* AlMe2Cl adsorbed on fluorinated wurtzite ZnO(10-10), with 11.9 F per nm², coverage 0.75 per nm², intact: r2SCAN+rVV10 (remark: the surface is metastable, as it has a lower form; at best metastable, as a reacted form is lower in r2SCAN+rVV10; a bond of the surface opens) d_min(Cl_ads-Zn_surf) 2.39 Å, d_min(Al_ads-F_surf) 1.77 Å, largest change in Al–Cl bond distance upon adsorption 0.325 Å